DFT results

When a neutral C vacancy (site 1 of 3) in Hf2Ta3C5 in C2/m (30-atom cell) is calculated with DFT (PBE), the mean outward displacement of first-shell atoms from the defect site is 0.096 Å and the max. displacement of host atoms is 0.133 Å.

When a neutral vacancy on the B sublattice in orthorhombic BP in Imm2 (biaxial ε$_∥$ = -1.2% on (110), 32 atoms/cell) is calculated with DFT (PBEsol), the mean outward displacement of first-shell atoms from the defect site is -0.024 Å and the max. displacement of host atoms is 0.039 Å.

We ran DFT (PBE) on a neutral vacancy on the Ga sublattice (site 1 of 3) in monoclinic scandium gallium oxide (ScGa$_3$O$_6$) in Cm (30-atom simulation cell) and found that its mean outward displacement of first-shell atoms from the defect site is 0.214 Å and its max. displacement of host atoms is 0.363 Å.

When a neutral As antisite on the W site (6-fold site) in monoclinic tungsten arsenide (W$_2$As$_3$) in C2/m (30-atom simulation cell) is calculated with DFT (PBEsol), the mean outward displacement of first-shell atoms from the defect site is 0.076 Å and the max. displacement of host atoms is 0.380 Å.

When a neutral Cd vacancy in zinc-blende CdS in F-43m (32-atom cell) is calculated with DFT (PBEsol), the mean outward displacement of first-shell atoms from the defect site is -0.139 Å and the max. displacement of host atoms is 0.139 Å.

When a neutral S-on-Se antisite (site 1 of 3) in Mo2SSe3 in P3m1 (24-atom cell) is calculated with PBE+D3(BJ), the mean outward displacement of first-shell atoms from the defect site is -0.023 Å and the max. displacement of host atoms is 0.023 Å.

We ran DFT (PBEsol) on a neutral In antisite on the P site (next to 4 In) in trigonal indium gallium phosphide (In$_2$GaP$_3$) in P3m1 (+0.5% biaxial strain in the (0001) plane (cubic {111}), 24-atom supercell) and found that its mean outward displacement of first-shell atoms from the defect site is 0.179 Å and its max. displacement of host atoms is 0.272 Å.

When a neutral vacancy on the Te sublattice in hexagonal TaNbS$_2$Te$_2$ in P$\bar{6}$m2 (24-atom simulation cell) is calculated with PBE+D3(BJ), the mean outward displacement of first-shell atoms from the defect site is -0.192 Å and the max. displacement of host atoms is 0.239 Å.

We ran DFT (r2SCAN) on a neutral vacancy on the Al sublattice in trigonal Ga$_2$AlAsSb$_2$ in P3m1 (24-atom simulation cell) and found that its mean outward displacement of first-shell atoms from the defect site is -0.241 Å and its max. displacement of host atoms is 0.255 Å.

When a neutral vacancy on the N sublattice (next to 3 Mo and 3 Ta) in hexagonal tungsten molybdenum tantalum nitride (WMo$_2$TaN$_4$) in P$\bar{6}$m2 (32-atom simulation cell) is calculated with DFT (r2SCAN), the mean outward displacement of first-shell atoms from the defect site is 0.012 Å and the max. displacement of host atoms is 0.064 Å.

When a neutral vacancy on the Be sublattice in rhombohedral Be$_2$Ir$_4$GaAl intermetallic in R$\bar{3}$m (32-atom simulation cell) is calculated with DFT (r2SCAN), the mean outward displacement of first-shell atoms from the defect site is -0.001 Å and the max. displacement of host atoms is 0.051 Å.

When a neutral vacancy on the Si sublattice (site 2 of 2) in monoclinic ordered Ge$_{0.25}$Si$_{0.75}$O$_2$ in C2/m (36-atom simulation cell) is calculated with DFT (PBE), the mean outward displacement of first-shell atoms from the defect site is 0.121 Å and the max. displacement of host atoms is 0.156 Å.

When a neutral vacancy on the Pt sublattice in NiAs-type PtSb (32-atom simulation cell) is calculated with DFT (PBE), the mean outward displacement of first-shell atoms from the defect site is -0.051 Å and the max. displacement of host atoms is 0.200 Å.

We ran DFT (PBEsol) on a neutral Si antisite on the Ge site (site 2 of 4) in orthorhombic ordered Si$_{0.125}$Ge$_{0.875}$ in Cmm2 (biaxial ε$_∥$ = -1% on (110), 32 atoms/cell) and found that its mean outward displacement of first-shell atoms from the defect site is -0.040 Å and its max. displacement of host atoms is 0.041 Å.

We ran DFT (PBEsol) on a neutral vacancy on the Nb sublattice in hexagonal tantalum niobium nitride (Ta$_2$NbN$_3$) in P$\bar{6}$ (36-atom simulation cell) and found that its mean outward displacement of first-shell atoms from the defect site is 0.056 Å and its max. displacement of host atoms is 0.090 Å.

When a neutral Se antisite on the Sn site (next to 4 S, 1 Se and 1 Te) in monoclinic Sn$_4$S$_4$SeTe$_3$ in Cm (24-atom simulation cell) is calculated with DFT (PBEsol), the mean outward displacement of first-shell atoms from the defect site is -0.046 Å and the max. displacement of host atoms is 0.097 Å.